First-principles data

Crystal	Space group	Case	Functional	Remark	Mean phonon-defect scattering rate at 2 THz (force-constant perturbation only) [ns⁻¹]	Mean phonon-defect scattering rate at 3 THz (force-constant perturbation only) [ns⁻¹]	Mean phonon-defect scattering rate at 4 THz (force-constant perturbation only) [ns⁻¹]	Mean phonon-defect scattering rate at 6 THz (force-constant perturbation only) [ns⁻¹]	Mean phonon-defect scattering rate at 8 THz (force-constant perturbation only) [ns⁻¹]	Mean phonon-defect scattering rate at 12 THz (force-constant perturbation only) [ns⁻¹]
4H-SiC	P63mc	boron-for-silicon substitution, 4H, hexagonal silicon site, -1 charge state, defect density 1e20 cm⁻³, electron-phonon scattering neglected	PBEsol (partly with r2SCAN force constants) + T-matrix and Boltzmann transport	the same calculation in r2SCAN missed its lab check on dopants that give free carriers; the defect's scattering is probably a little low	0.0090	0.051	0.19	1.3	7.8	26